Calculated properties

Cs2LiIrBr6 (P-3m1), Cl substituting for Br, 1 in 18 by DFT-r2SCAN -> substitution energy -0.3 eV
CuPdBiSe3 (P212121) by rMS-RPBEl -> calculated VBM–CBM gap 0.5 eV
Nb$_4$VC$_5$ (C2/m, no. 12) by DFT-PBEsol -> lowest zone-center optical phonon frequency (negative if imaginary) 106.3 cm^-1
RuAl$_6$Si$_2$ (P31m, no. 157) by r2SCAN+SOC -> density of states within about 0.4 eV of the Fermi energy 0.281 states/eV per atom
IrRhPt$_4$Al$_8$ (P2/m, no. 10) by DFT-PBEsol -> density of states within about 0.4 eV of the Fermi energy 0.162 states/eV per atom, G$_{Hill}$ 92.73 GPa, isotropic Young's modulus in the Voigt–Reuss–Hill (VRH) scheme 237.1 GPa, maximum phonon frequency at Γ (simulation cell) 411.5 cm^-1, alloy formation enthalpy from the R-3m parent compounds RhPt$_2$Al$_4$ and IrPt$_2$Al$_4$ 0.338 meV per atom, Poisson's ratio (Hill) 0.278
Cu6ZnO8 (Fm-3m), Mg substituting for Zn, 1 in 4 by LDA+U -> density of states within about 0.4 eV of the Fermi energy 0.443 states/eV per atom
Cs2HgI4 (P21), Se substituting for I (site 3 of 4), 1 in 16 by DFT-PBEsol -> total magnetization of the cell 1 μ_B, largest atomic spin magnetic moment 0.422 μ_B
cubic titanium disulphide (Fd-3m, no. 227) by DFT-PBEsol -> G$_{Hill}$ 31.43 GPa, isotropic Young's modulus in the Voigt–Reuss–Hill (VRH) scheme 78.86 GPa, elastic constant C$_{11}$ 83.69 GPa, elastic constant C$_{12}$ 38.47 GPa, elastic constant C$_{44}$ 39.19 GPa, Poisson's ratio (Hill) 0.255
ZrRhAl$_5$ (P4/mmm, no. 123), neutral Rh-on-Zr antisite defect, 28-atom supercell by DFT-HSE06 -> density of states within about 0.4 eV of the Fermi energy 0.237 states/eV per atom
MgBeGe2P4 (I-4) by PET-OMat-S (machine-learned potential) -> cell volume per atom 20 Å³ per atom
AsNbO$_4$ (P2$_1$, no. 4), substitutional Ge impurity at the As site, 1 out of 4 by DFT-r2SCAN -> total magnetization of the cell 1 μ_B, largest atomic spin magnetic moment 0.150 μ_B
La$_6$As$_2$SbBi$_3$ (C2/m, no. 12) by DFT-PBEsol -> density of states within about 0.4 eV of the Fermi energy 0.237 states/eV per atom
β-NaFeO2-type zinc germanium dinitride, substitutional Au impurity at the Zn site, 1 out of 8 by r2SCAN+D3(BJ)-ATM (remark: doubtful: it includes the strain energy of another functional's geometry) -> substitution energy 4.5 eV
W$_2$Fe$_3$P (P6$_3$/mmc, no. 194), neutral P vacancy, 36-atom supercell by PBEsol+DMFT -> max. long-lived d moment (PM state) 1.168 μ_B, largest unscreened (instantaneous) d-shell local moment 2.068 μ_B
ErCuGe (P63mc) by DFT-PBEsol -> cell volume per atom 18 Å³ per atom
Rb$_2$KPdF$_6$ (I4/m, no. 87), neutral K-on-Rb antisite defect, 30-atom supercell by r2SCAN-L -> density of states within about 0.4 eV of the Fermi energy 0.304 states/eV per atom
ordered Ag$_3$In$_{0.5}$Al$_{0.5}$ (R-3, no. 148), neutral native In interstitial, 32-atom supercell by DFT-r2SCAN -> largest host-atom relaxation distance 1.892 angstrom
(001) Zr$_2$TaGe$_6$ surface (C222, no. 21), t$_{film}$ = 6.9 Å by HISS -> density of states within about 0.2 eV of the Fermi energy 0.500 states/eV per atom
Rh$_3$Sn$_4$ (R-3m, no. 166) by SevenNet-l3i5 (machine-learned potential) (remark: without LO-TO splitting) -> highest-frequency Γ mode without LO–TO splitting 173 cm^-1
Ga3AlP3Sb (R3m) by DFT-HSE06 -> calculated VBM–CBM gap 0.5 eV
(001) MoCo$_8$ surface (I4/mmm, no. 139), t$_{film}$ = 3.5 Å by BEEF-vdW (remark: doubtful: it includes the strain energy of another functional's geometry) -> E$_{surf}$ 2.6 J m-2
Li$_3$VS$_3$Se (R3m, no. 160) by SCAN -> 50th-percentile optical transition energy 4.996 eV
Cu$_2$ZnSnO$_4$ (C2/m, no. 12), neutral Zn-on-Sn antisite defect, 32-atom supercell by DD-RSH-CAM -> total magnetization of the cell 2 μ_B, largest atomic spin magnetic moment 0.716 μ_B
(100) La$_3$Co surface (Pnma, no. 62), t$_{film}$ = 10.4 Å by DFT-r2SCAN -> density of states within about 0.2 eV of the Fermi energy 1.183 states/eV per atom